Relaxed structures from a DFT study of Ta(NtBu)(NEt2)3 adsorbed on hydroxylated β-Ga2O3(010), with 5.8 terminal OH and 5.8 bridging OH per nm²

They can include metastable forms and reference structures, such as a clean host or a free molecule. Learned potentials proposed many of the starting structures, and made any amorphous part.

A slab (C16Ga72H87N4O132Ta), relaxed in r2SCAN+rVV10 with the first 96 atoms held:
312
Lattice="14.7104 0 0 -4.4115 14.0154 0 0 0 36" pbc="T T F"
H 5.008 3.412 5
H 8.441 8.084 5
H -2.836 12.756 5
H 7.893 0.431 5.139
H 9.498 3.09 5.079
H 11.326 5.103 5.139
H -1.779 7.761 5.079
H 0.048 9.774 5.139
H 1.654 12.433 5.079
H 12.635 1.206 5.336
H 1.358 5.877 5.336
H 4.791 10.549 5.336
O 10.323 3.502 5.364
O -0.954 8.173 5.364
O 2.478 12.845 5.364
O 8.291 1.228 5.535
O 11.724 5.899 5.535
O 0.447 10.571 5.535
O 13.489 1.048 5.75
O 2.212 5.719 5.75
O 5.645 10.391 5.75
O 5.102 3.71 5.909
O 8.535 8.382 5.909
O -2.743 13.053 5.909
H 9.914 0.889 6.333
H -1.364 5.561 6.333
H 2.069 10.233 6.333
H 1.033 0.65 6.401
H 2.525 4.18 6.381
H 4.466 5.321 6.401
H 5.958 8.852 6.381
H 7.899 9.993 6.401
H 9.391 13.524 6.381
H 6.854 3.917 6.567
H 10.287 8.589 6.567
H -0.99 13.261 6.567
Ga 7.335 1.66 7.008
Ga 10.814 2.934 6.998
Ga 10.768 6.331 7.008
Ga -0.463 7.606 6.998
Ga -0.509 11.003 7.008
Ga 2.97 12.278 6.998
O 10.57 1.066 7.053
O 0.916 1.293 7.136
O 2.615 3.455 7.065
O -0.707 5.738 7.053
O 4.349 5.965 7.136
O 6.048 8.127 7.065
O 2.726 10.41 7.053
O 7.782 10.637 7.136
O 9.481 12.798 7.065
O 5.57 1.182 7.155
Ga 13.85 2.091 7.242
O 7.525 3.516 7.152
O 12.559 3.455 7.205
O 9.003 5.854 7.155
Ga 2.572 6.763 7.242
O 1.282 8.126 7.205
O 10.958 8.188 7.152
O -2.274 10.526 7.155
Ga 6.005 11.435 7.242
O 4.715 12.798 7.205
O -0.319 12.86 7.152
Ga 4.351 2.613 7.259
Ga 7.784 7.285 7.259
Ga -3.493 11.957 7.259
Ga 8.394 4.597 8.533
Ga -2.884 9.269 8.533
Ga 0.549 13.941 8.533
Ga 9.758 0.061 8.556
Ga 1.77 0.637 8.643
O 8.154 1.129 8.585
O 3.483 1.302 8.596
O -0.02 3.383 8.602
O 9.978 3.512 8.553
Ga 1.696 4.046 8.585
Ga 13.19 4.732 8.556
Ga 5.202 5.309 8.643
O 11.587 5.801 8.585
O 6.916 5.973 8.596
O 3.413 8.055 8.602
O -1.3 8.184 8.553
Ga 5.129 8.718 8.585
Ga 1.913 9.404 8.556
Ga 8.636 9.98 8.643
O 0.309 10.472 8.585
O 10.349 10.645 8.596
O 6.846 12.727 8.602
O 2.133 12.855 8.553
Ga 8.562 13.39 8.585
O 13.198 1.173 8.746
O 1.921 5.845 8.746
O 5.354 10.517 8.746
O 4.974 3.508 8.767
O 8.407 8.18 8.767
O -2.871 12.852 8.767
O 10.549 1.048 10.04
O 7.615 3.645 10.05
O -0.723 5.711 10.044
O 11.041 8.318 10.037
O 2.704 10.39 10.041
O -0.229 12.986 10.048
O 5.621 1.149 10.132
Ga 7.352 1.837 10.067
Ga 10.795 2.863 10.072
O 12.538 3.527 10.138
O 9.055 5.823 10.134
Ga 10.788 6.509 10.069
Ga -0.478 7.525 10.059
O 1.262 8.197 10.138
O -2.224 10.497 10.127
Ga -0.491 11.177 10.069
Ga 2.948 12.206 10.072
O 4.69 12.872 10.137
O 0.94 1.203 10.186
Ga 13.999 2.179 10.212
Ga 4.153 2.494 10.22
O 2.508 3.479 10.157
O 4.373 5.867 10.19
Ga 2.726 6.849 10.212
Ga 7.585 7.165 10.22
O 5.937 8.146 10.156
O 7.803 10.541 10.186
Ga 6.156 11.522 10.211
Ga -3.697 11.841 10.216
O 9.368 12.825 10.156
Ga 11.787 9.222 11.548
Ga 9.806 0.145 11.563
O 8.158 1.139 11.569
O 10.004 3.544 11.593
Ga 8.36 4.546 11.566
Ga -1.466 4.813 11.579
O 11.6 5.809 11.566
O -1.279 8.214 11.567
Ga 1.967 9.487 11.565
O 0.316 10.476 11.57
O 10.308 10.568 11.645
O 6.861 12.81 11.647
O 2.156 12.885 11.594
Ga 0.512 13.887 11.562
Ga 1.708 0.541 11.734
O 3.448 1.216 11.66
O 13.273 1.282 11.748
O 4.886 3.391 11.743
O 0.004 3.466 11.655
Ga 1.747 4.132 11.714
Ga 5.15 5.203 11.733
O 1.995 5.949 11.749
O 6.884 5.887 11.663
O 3.436 8.137 11.652
O 8.305 8.068 11.744
Ga 5.183 8.802 11.715
Ga 8.578 9.878 11.731
O 5.424 10.62 11.744
O -2.968 12.745 11.738
Ga 8.604 13.482 11.71
O 10.588 1.161 13.023
O 7.561 3.518 13.011
O -0.684 5.827 13.047
O 10.963 8.192 12.962
O 2.747 10.505 13.028
O -0.288 12.851 13.003
Ga 7.327 1.716 13.086
Ga 10.824 2.962 13.133
Ga 10.771 6.385 13.085
Ga -0.46 7.63 13.096
O -2.243 10.386 13.147
Ga -0.529 11.047 13.084
Ga 2.967 12.308 13.139
O 5.617 1.03 13.168
Ga -0.675 2.298 13.236
O 12.533 3.643 13.159
O 9.058 5.708 13.175
Ga 2.763 6.954 13.232
O 1.255 8.302 13.16
Ga 6.19 11.625 13.231
Ga 10.983 11.758 13.245
O 4.68 12.98 13.163
O 0.935 1.226 13.26
Ga 4.131 2.407 13.258
O 2.545 3.498 13.264
O 4.365 5.88 13.257
Ga 7.568 7.088 13.266
O 5.968 8.166 13.27
O 7.792 10.555 13.251
O 9.398 12.848 13.259
Ga 9.922 0.254 14.528
Ga 8.2 4.399 14.527
Ga 11.584 9.06 14.49
Ga 2.081 9.601 14.532
Ga 0.339 13.728 14.518
O 3.535 1.143 14.635
O 8.157 1.066 14.611
O 5.016 3.482 14.646
O -0.059 3.59 14.602
Ga -1.363 4.95 14.582
O 6.971 5.824 14.637
O 11.617 5.774 14.619
O -1.372 8.249 14.598
O 3.37 8.233 14.594
O 0.316 10.405 14.607
O 10.378 10.501 14.613
O -2.839 12.825 14.633
O 6.808 12.91 14.58
O 13.211 1.284 14.734
O 9.935 3.55 14.675
O 8.445 8.16 14.655
O 5.358 10.625 14.739
O 2.075 12.89 14.685
Ga 1.771 0.662 14.818
Ga 1.697 4.065 14.81
Ga 5.212 5.338 14.816
O 1.938 5.944 14.759
Ga 5.118 8.755 14.81
Ga 8.621 10.017 14.822
Ga 8.553 13.427 14.804
H 5.675 3.069 15.234
H 9.107 7.751 15.247
H -2.197 12.4 15.229
H 8.042 1.726 15.336
H 11.44 6.474 15.315
H -1.274 7.539 15.288
H 0.192 11.063 15.334
H 10.023 2.829 15.359
H 2.159 12.164 15.367
H 13.854 1.47 15.457
H 2.619 6.112 15.459
H 6.011 10.808 15.458
O 10.891 7.961 15.833
O 7.46 3.309 15.883
O -0.403 12.633 15.876
O 10.278 1.267 16.041
O -0.806 6.094 16.033
H 0.16 6.131 15.991
O 2.42 10.619 16.049
H 12.343 3.792 16.067
O 0.821 1.072 16.295
O 4.242 5.766 16.28
O 7.647 10.455 16.279
O 2.216 3.467 16.425
O 5.599 8.19 16.449
O 9.037 12.872 16.444
H 11.127 1.074 16.451
H 3.271 10.459 16.466
H 1.218 1.87 16.69
H 3.068 3.837 16.688
H 9.956 5.411 16.735
H 4.636 6.564 16.678
H 11.404 8.081 16.682
H 6.425 8.599 16.738
H 8.042 11.25 16.681
H 9.875 13.263 16.722
H 7.676 3.55 16.789
H -1.636 10.035 16.769
H -0.242 12.885 16.789
H -0.485 8.737 16.898
H 0.938 7.353 17.147
C 12.21 3.825 17.186
H 11.398 3.106 17.336
H 10.4 10.117 17.292
H 13.684 2.267 17.515
H 1.862 5.891 17.494
C -1.188 9.329 17.489
H -0.365 3.899 17.591
N 11.827 5.12 17.665
C 13.473 3.289 17.837
C 10.398 5.358 17.751
H 3.121 8.025 17.77
C 1.387 6.768 17.956
N -2.214 8.434 18.033
H 9.56 3.367 18.122
H 0.456 10.598 18.065
H -3.117 11.171 18.051
H 10.246 6.359 18.173
C 10.879 10.367 18.239
Ta -1.638 6.521 18.518
C -0.407 10.119 18.534
C 9.597 4.357 18.584
C 2.476 7.646 18.567
H 8.57 4.714 18.707
H 13.35 3.286 18.923
N 0.33 6.348 18.88
C 11.522 9.145 18.886
H 10.11 10.765 18.904
H -1.019 10.889 19.007
H 10.738 8.431 19.143
H 2.045 8.5 19.091
H 1.237 3.778 19.332
H 2.672 4.799 19.318
H 3.108 7.096 19.264
H -0.045 9.447 19.316
H 10.036 4.246 19.577
H -2.715 9.429 19.835
C 1.771 4.554 19.884
C 0.881 5.773 20.113
N 12.487 6.471 20.192
H 0.041 5.491 20.743
H 1.447 6.536 20.664
H 2.086 4.143 20.845
H 9.923 6.186 20.919
H 11.545 4.216 21.273
H 10.441 7.821 21.362
C 12.003 6.322 21.532
C 10.535 6.764 21.614
H 13.153 4.522 21.938
C 12.113 4.851 21.956
H -1.936 8.241 22.179
H -0.817 6.897 22.436
C -1.866 7.193 22.476
H 10.145 6.616 22.624
H 11.724 4.709 22.968
H -2.215 7.099 23.507

A slab (C16Ga72H87N4O132Ta), relaxed in r2SCAN+rVV10 with the first 96 atoms held:
312
Lattice="14.7104 0 0 -4.4115 14.0154 0 0 0 36" pbc="T T F"
H 5.008 3.412 5
H 8.441 8.084 5
H -2.836 12.756 5
H 7.893 0.431 5.139
H 9.498 3.09 5.079
H 11.326 5.103 5.139
H -1.779 7.761 5.079
H 0.048 9.774 5.139
H 1.654 12.433 5.079
H 12.635 1.206 5.336
H 1.358 5.877 5.336
H 4.791 10.549 5.336
O 10.323 3.502 5.364
O -0.954 8.173 5.364
O 2.478 12.845 5.364
O 8.291 1.228 5.535
O 11.724 5.899 5.535
O 0.447 10.571 5.535
O 13.489 1.048 5.75
O 2.212 5.719 5.75
O 5.645 10.391 5.75
O 5.102 3.71 5.909
O 8.535 8.382 5.909
O -2.743 13.053 5.909
H 9.914 0.889 6.333
H -1.364 5.561 6.333
H 2.069 10.233 6.333
H 1.033 0.65 6.401
H 2.525 4.18 6.381
H 4.466 5.321 6.401
H 5.958 8.852 6.381
H 7.899 9.993 6.401
H 9.391 13.524 6.381
H 6.854 3.917 6.567
H 10.287 8.589 6.567
H -0.99 13.261 6.567
Ga 7.335 1.66 7.008
Ga 10.814 2.934 6.998
Ga 10.768 6.331 7.008
Ga -0.463 7.606 6.998
Ga -0.509 11.003 7.008
Ga 2.97 12.278 6.998
O 10.57 1.066 7.053
O 0.916 1.293 7.136
O 2.615 3.455 7.065
O -0.707 5.738 7.053
O 4.349 5.965 7.136
O 6.048 8.127 7.065
O 2.726 10.41 7.053
O 7.782 10.637 7.136
O 9.481 12.798 7.065
O 5.57 1.182 7.155
Ga 13.85 2.091 7.242
O 7.525 3.516 7.152
O 12.559 3.455 7.205
O 9.003 5.854 7.155
Ga 2.572 6.763 7.242
O 1.282 8.126 7.205
O 10.958 8.188 7.152
O -2.274 10.526 7.155
Ga 6.005 11.435 7.242
O 4.715 12.798 7.205
O -0.319 12.86 7.152
Ga 4.351 2.613 7.259
Ga 7.784 7.285 7.259
Ga -3.493 11.957 7.259
Ga 8.394 4.597 8.533
Ga -2.884 9.269 8.533
Ga 0.549 13.941 8.533
Ga 9.758 0.061 8.556
Ga 1.77 0.637 8.643
O 8.154 1.129 8.585
O 3.483 1.302 8.596
O -0.02 3.383 8.602
O 9.978 3.512 8.553
Ga 1.696 4.046 8.585
Ga 13.19 4.732 8.556
Ga 5.202 5.309 8.643
O 11.587 5.801 8.585
O 6.916 5.973 8.596
O 3.413 8.055 8.602
O -1.3 8.184 8.553
Ga 5.129 8.718 8.585
Ga 1.913 9.404 8.556
Ga 8.636 9.98 8.643
O 0.309 10.472 8.585
O 10.349 10.645 8.596
O 6.846 12.727 8.602
O 2.133 12.855 8.553
Ga 8.562 13.39 8.585
O 13.198 1.173 8.746
O 1.921 5.845 8.746
O 5.354 10.517 8.746
O 4.974 3.508 8.767
O 8.407 8.18 8.767
O -2.871 12.852 8.767
O 10.56 1.039 10.033
O 7.606 3.643 10.039
O -0.733 5.718 10.048
O 2.713 10.391 10.032
O -0.235 12.987 10.042
O 5.616 1.157 10.134
Ga 7.35 1.834 10.064
Ga 10.8 2.856 10.063
O 12.537 3.527 10.145
O 9.058 5.819 10.129
Ga 10.796 6.506 10.081
Ga -0.487 7.535 10.074
O 5.947 8.148 10.15
O 1.258 8.203 10.132
O 11.049 8.316 10.063
O -2.226 10.494 10.128
Ga -0.496 11.175 10.071
Ga 2.952 12.205 10.066
O 4.7 12.863 10.142
O 0.937 1.208 10.185
Ga 13.995 2.18 10.217
Ga 4.142 2.498 10.217
O 2.498 3.485 10.16
O 4.37 5.876 10.182
Ga 2.719 6.854 10.207
Ga 7.591 7.162 10.211
O 7.809 10.533 10.19
Ga 6.166 11.518 10.21
Ga -3.685 11.836 10.224
O 9.374 12.814 10.154
Ga 8.359 4.54 11.548
Ga 9.827 0.134 11.557
O 8.174 1.131 11.555
O 9.994 3.53 11.576
Ga -1.466 4.834 11.587
O 11.584 5.807 11.596
O 3.437 8.139 11.638
O -1.276 8.212 11.583
Ga 11.795 9.21 11.595
Ga 1.964 9.488 11.554
O 0.328 10.493 11.573
O 2.157 12.908 11.573
Ga 0.497 13.892 11.553
Ga 1.697 0.542 11.736
O 3.435 1.225 11.655
O 4.856 3.408 11.741
O -0.013 3.473 11.663
Ga 1.729 4.147 11.709
Ga 5.134 5.215 11.727
O 6.876 5.889 11.651
O 1.982 5.962 11.742
O 8.334 8.054 11.745
Ga 5.178 8.799 11.7
Ga 8.585 9.869 11.73
O 10.312 10.552 11.667
O -2.989 12.753 11.747
O 6.891 12.795 11.653
Ga 8.64 13.46 11.724
O 13.285 1.265 11.758
O 5.463 10.608 11.752
O 10.62 1.149 13.007
O 7.523 3.512 12.968
O 2.798 10.523 12.977
O -0.289 12.869 13
Ga 7.326 1.706 13.062
Ga 10.81 2.956 13.114
O -0.688 5.852 13.062
Ga 10.752 6.382 13.125
O 10.976 8.183 13.063
O -2.23 10.429 13.115
Ga -0.513 11.057 13.095
Ga 2.987 12.33 13.102
O 4.716 12.963 13.146
O 5.604 1.065 13.157
Ga -0.687 2.291 13.248
O 12.516 3.638 13.173
O 9.041 5.683 13.156
O 4.341 5.903 13.243
Ga 2.742 6.978 13.224
Ga 7.568 7.057 13.224
Ga -0.482 7.685 13.17
O 5.977 8.148 13.24
O 1.28 8.334 13.158
Ga 6.226 11.617 13.229
O 0.922 1.221 13.268
Ga 4.095 2.435 13.251
O 2.505 3.522 13.269
O 7.826 10.516 13.28
Ga 11.006 11.711 13.269
O 9.414 12.799 13.283
Ga 9.948 0.246 14.509
Ga 8.157 4.367 14.496
Ga 2.136 9.658 14.494
Ga 0.364 13.783 14.485
O 8.184 1.036 14.559
O 3.512 1.165 14.613
O 9.873 3.509 14.637
O -0.098 3.583 14.615
Ga -1.387 4.959 14.553
O 6.945 5.804 14.625
O -1.266 8.334 14.634
O 3.406 8.261 14.596
Ga 11.742 8.979 14.596
O 0.393 10.499 14.627
O 2.102 12.94 14.625
O 6.824 12.895 14.594
O 4.941 3.504 14.658
O 11.573 5.724 14.664
O 8.437 8.046 14.743
O 10.453 10.375 14.689
O -2.849 12.817 14.66
Ga 1.763 0.663 14.823
O 13.209 1.261 14.756
Ga 1.651 4.092 14.814
Ga 5.171 5.348 14.798
O 1.906 5.974 14.761
Ga 5.159 8.745 14.785
Ga 8.685 9.923 14.819
O 5.401 10.616 14.775
Ga 8.573 13.402 14.822
H 5.697 3.113 15.153
H 8.014 1.666 15.298
H 9.972 2.773 15.314
H 0.31 11.204 15.315
H 2.216 12.212 15.31
H -2.244 12.387 15.283
H 11.52 6.418 15.379
H 13.86 1.45 15.474
H 2.572 6.151 15.468
H 7.822 7.799 15.462
H 6.102 10.785 15.452
O 7.314 3.197 15.751
H -0.06 6.307 15.914
O 2.617 10.754 15.944
O -0.297 12.748 15.904
O 10.265 1.295 16.011
H 3.573 10.772 16.07
O -0.89 5.877 16.165
O 11.426 7.885 16.18
H -0.633 8.503 16.231
H -1.8 10.581 16.152
O 0.805 1.079 16.301
O 4.25 5.84 16.277
O 5.955 8.137 16.305
O 7.717 10.402 16.284
H 11.133 1.188 16.411
O 2.185 3.497 16.427
H 1.59 8.517 16.432
H 11.576 3.676 16.541
H 9.265 5.606 16.497
O 9.066 12.822 16.453
H 10.592 8.029 16.64
H 1.194 1.887 16.683
H 7.382 3.462 16.671
H 3.067 3.815 16.654
H 4.684 6.61 16.678
H 6.415 8.87 16.743
H 8.124 11.201 16.668
H 9.886 13.242 16.741
H -0.092 13.059 16.79
H 9.29 3.934 17.102
H 1.118 6.999 17.164
N -0.367 8.495 17.241
C -1.823 10.496 17.242
C 1.061 8.08 17.286
H 13.099 3.988 17.357
C 9.166 4.977 17.392
H 0.32 10.487 17.393
C 12.018 3.964 17.512
H -2.674 9.886 17.529
H -1.956 11.503 17.641
C -0.531 9.886 17.733
H 0.515 5.077 17.837
H 8.163 5.125 17.806
N 11.585 5.301 17.909
Ta -1.846 6.864 18.026
H 12.262 1.956 18.271
H 10.171 9.826 18.307
C 10.225 5.362 18.411
C 11.711 2.865 18.529
H 2.796 7.993 18.516
C 1.809 8.458 18.545
H 10.651 2.609 18.564
H 1.954 9.535 18.625
H 10.044 6.38 18.743
H 9.258 8.364 18.726
H -0.51 9.867 18.824
C 0.548 5.199 18.919
H 1.285 3.196 19.066
H 1.525 5.653 19.145
N 11.908 7.879 19.14
C 9.842 9.194 19.135
H 10.101 4.72 19.297
N -0.53 6.11 19.328
H -0.452 3.321 19.359
H 1.282 8.092 19.424
H 12.024 3.171 19.53
C 0.509 3.804 19.536
H 9.172 9.791 19.759
H -2.577 10.545 19.766
C 11.033 8.674 19.96
C -2.908 9.865 20.55
H 0.692 3.813 20.611
C -0.7 6.165 20.782
H 9.962 6.95 20.766
H -1.522 6.847 20.982
H -1.019 5.178 21.146
C 10.495 7.829 21.128
H -2.031 9.509 21.095
H 11.168 10.425 21.241
H 1.402 5.994 21.376
H 0.78 7.647 21.372
C 0.523 6.607 21.58
H 9.809 8.423 21.736
H 11.312 7.492 21.767
H 0.307 6.527 22.647

A slab (Ga72H48O132), relaxed in r2SCAN+rVV10 with the first 96 atoms held:
252
Lattice="14.7104 0 0 -4.4115 14.0154 0 0 0 29" pbc="T T F"
H 5.008 3.412 5
H 8.441 8.084 5
H -2.836 12.756 5
H 7.893 0.431 5.139
H 9.498 3.09 5.079
H 11.326 5.103 5.139
H -1.779 7.761 5.079
H 0.048 9.774 5.139
H 1.654 12.433 5.079
H 12.635 1.206 5.336
H 1.358 5.877 5.336
H 4.791 10.549 5.336
O 10.323 3.502 5.364
O -0.954 8.173 5.364
O 2.478 12.845 5.364
O 8.291 1.228 5.535
O 11.724 5.899 5.535
O 0.447 10.571 5.535
O 13.489 1.048 5.75
O 2.212 5.719 5.75
O 5.645 10.391 5.75
O 5.102 3.71 5.909
O 8.535 8.382 5.909
O -2.743 13.053 5.909
H 9.914 0.889 6.333
H -1.364 5.561 6.333
H 2.069 10.233 6.333
H 1.033 0.65 6.401
H 2.525 4.18 6.381
H 4.466 5.321 6.401
H 5.958 8.852 6.381
H 7.899 9.993 6.401
H 9.391 13.524 6.381
H 6.854 3.917 6.567
H 10.287 8.589 6.567
H -0.99 13.261 6.567
Ga 7.335 1.66 7.008
Ga 10.814 2.934 6.998
Ga 10.768 6.331 7.008
Ga -0.463 7.606 6.998
Ga -0.509 11.003 7.008
Ga 2.97 12.278 6.998
O 10.57 1.066 7.053
O 0.916 1.293 7.136
O 2.615 3.455 7.065
O -0.707 5.738 7.053
O 4.349 5.965 7.136
O 6.048 8.127 7.065
O 2.726 10.41 7.053
O 7.782 10.637 7.136
O 9.481 12.798 7.065
O 5.57 1.182 7.155
Ga 13.85 2.091 7.242
O 7.525 3.516 7.152
O 12.559 3.455 7.205
O 9.003 5.854 7.155
Ga 2.572 6.763 7.242
O 1.282 8.126 7.205
O 10.958 8.188 7.152
O -2.274 10.526 7.155
Ga 6.005 11.435 7.242
O 4.715 12.798 7.205
O -0.319 12.86 7.152
Ga 4.351 2.613 7.259
Ga 7.784 7.285 7.259
Ga -3.493 11.957 7.259
Ga 8.394 4.597 8.533
Ga -2.884 9.269 8.533
Ga 0.549 13.941 8.533
Ga 9.758 0.061 8.556
Ga 1.77 0.637 8.643
O 8.154 1.129 8.585
O 3.483 1.302 8.596
O -0.02 3.383 8.602
O 9.978 3.512 8.553
Ga 1.696 4.046 8.585
Ga 13.19 4.732 8.556
Ga 5.202 5.309 8.643
O 11.587 5.801 8.585
O 6.916 5.973 8.596
O 3.413 8.055 8.602
O -1.3 8.184 8.553
Ga 5.129 8.718 8.585
Ga 1.913 9.404 8.556
Ga 8.636 9.98 8.643
O 0.309 10.472 8.585
O 10.349 10.645 8.596
O 6.846 12.727 8.602
O 2.133 12.855 8.553
Ga 8.562 13.39 8.585
O 13.198 1.173 8.746
O 1.921 5.845 8.746
O 5.354 10.517 8.746
O 4.974 3.508 8.767
O 8.407 8.18 8.767
O -2.871 12.852 8.767
O 10.551 1.045 10.038
O 7.613 3.645 10.046
O -0.734 5.719 10.042
O 2.706 10.39 10.039
O -0.232 12.986 10.046
O 5.619 1.149 10.13
Ga 7.35 1.836 10.066
Ga 10.796 2.86 10.069
O 12.536 3.529 10.139
O 9.058 5.821 10.128
Ga 10.794 6.503 10.08
Ga -0.488 7.535 10.073
O 5.945 8.149 10.149
O 1.257 8.199 10.137
O 11.051 8.313 10.052
O -2.224 10.491 10.136
Ga -0.493 11.176 10.069
Ga 2.948 12.206 10.072
O 4.69 12.874 10.136
O 0.94 1.196 10.187
Ga 14.002 2.179 10.213
Ga 4.15 2.493 10.218
O 2.505 3.478 10.156
O 4.374 5.872 10.186
Ga 2.72 6.849 10.21
Ga 7.59 7.163 10.212
O 7.802 10.542 10.184
Ga 6.155 11.527 10.207
Ga -3.691 11.836 10.221
O 9.37 12.819 10.156
Ga 9.806 0.148 11.563
O 8.157 1.141 11.568
O -0.002 3.463 11.645
O 10.004 3.539 11.588
Ga 8.366 4.543 11.558
Ga -1.474 4.817 11.572
O 11.59 5.816 11.592
O 3.434 8.138 11.644
O -1.271 8.216 11.597
Ga 11.787 9.21 11.576
Ga 1.964 9.487 11.564
O 0.317 10.481 11.572
O 6.865 12.811 11.647
O 2.154 12.89 11.589
Ga 0.508 13.887 11.56
Ga 1.71 0.529 11.732
O 3.446 1.215 11.658
O 13.271 1.277 11.747
O 4.882 3.391 11.741
Ga 1.74 4.132 11.712
Ga 5.148 5.202 11.726
O 1.999 5.948 11.745
O 6.885 5.889 11.65
O 8.328 8.068 11.739
Ga 5.173 8.81 11.692
Ga 8.579 9.883 11.724
O 5.424 10.626 11.739
O 10.313 10.56 11.656
O -2.969 12.734 11.747
Ga 8.612 13.477 11.712
O 10.593 1.166 13.018
O 7.553 3.519 13.001
O -0.67 5.824 13.018
O 10.973 8.199 13.02
O 2.761 10.51 13.017
O -0.295 12.854 13
Ga 7.322 1.715 13.085
Ga 10.82 2.969 13.134
Ga 10.763 6.395 13.126
Ga -0.44 7.625 13.129
Ga -0.523 11.048 13.091
Ga 2.966 12.315 13.135
O 5.611 1.037 13.167
Ga -0.673 2.286 13.235
O 12.531 3.642 13.168
O 9.052 5.704 13.155
O 4.372 5.885 13.248
Ga 2.771 6.957 13.229
Ga 7.563 7.077 13.221
O 5.962 8.159 13.231
O 1.275 8.308 13.16
O -2.236 10.383 13.184
O 7.785 10.547 13.246
Ga 6.188 11.637 13.22
O 4.682 12.985 13.158
O 0.932 1.212 13.253
Ga 4.12 2.408 13.256
O 2.538 3.498 13.262
Ga 10.981 11.742 13.263
O 9.394 12.831 13.263
Ga 9.932 0.269 14.528
Ga 8.197 4.404 14.508
Ga -1.337 4.946 14.544
Ga 2.1 9.613 14.528
Ga 0.333 13.732 14.514
O 3.524 1.145 14.633
O 8.163 1.069 14.608
O 5.002 3.486 14.646
O -0.054 3.564 14.582
O 6.966 5.829 14.622
O 11.61 5.766 14.647
O -1.319 8.227 14.646
O 3.396 8.245 14.605
Ga 11.635 9.056 14.553
O 0.336 10.409 14.606
O 10.365 10.461 14.624
O 6.802 12.909 14.583
O 13.214 1.273 14.741
O 9.927 3.562 14.672
O 1.955 5.954 14.731
O 8.395 8.101 14.723
O 5.36 10.632 14.745
O -2.858 12.822 14.652
O 2.071 12.904 14.674
Ga 1.759 0.665 14.82
Ga 1.689 4.085 14.806
Ga 5.206 5.337 14.808
Ga 5.143 8.76 14.775
Ga 8.613 9.979 14.804
Ga 8.552 13.421 14.807
H 5.669 3.074 15.227
H -2.192 12.409 15.231
H 8.047 1.729 15.332
H 0.2 11.056 15.338
H 10.02 2.836 15.356
H 11.524 6.447 15.367
H -1.22 7.547 15.366
H 7.785 7.845 15.444
H 6.03 10.824 15.443
H 2.163 12.167 15.351
H 13.866 1.454 15.461
H 2.582 6.154 15.463
O 7.446 3.316 15.864
O -0.412 12.636 15.864
O 10.292 1.314 16.019
O -0.933 5.965 16.026
O 11.232 8.031 16.034
O 2.466 10.674 16.011
O 0.796 1.099 16.283
O 4.278 5.805 16.285
O 5.945 8.159 16.292
O 7.667 10.439 16.282
H 11.149 1.164 16.428
O 2.185 3.522 16.439
H 10.378 8.204 16.436
H 3.356 10.583 16.362
O 9.024 12.837 16.44
H -0.106 5.757 16.468
H 1.184 1.899 16.681
H 3.015 3.922 16.724
H 4.696 6.575 16.699
H 6.395 8.895 16.735
H 8.077 11.24 16.662
H 9.857 13.224 16.735
H 7.629 3.558 16.775
H -0.259 12.887 16.778
